r2SCAN+rVV10 gives the reaction [C5H13O2Si]* + Mo(cht)(CO)3 → [C5H13O2Si]Mo(cht)(CO)2* + CO (Mo(cht)(CO)3 = tricarbonyl(cycloheptatriene)molybdenum) at a full inhibitor layer of trimethoxy(propyl)silane (bound by Si(nPr)(OMe)3 + H* → SiC5H13O2* + CH4O; 2.8 per nm²) on amorphous SiO<sub>2</sub> with 4.1 OH/nm² (supercell area of 1.45 nm²) (remark: an unconfirmed saddle; one patch of a glass that a learned potential made; the slab has a lower form) a Bader charge of the reacting O atom at the transition state of -1.41 e, a Bader charge of the reacting Mo atom at the transition state of 1.38 e and a Bader charge of the reacting C atom at the transition state of 1.11 e.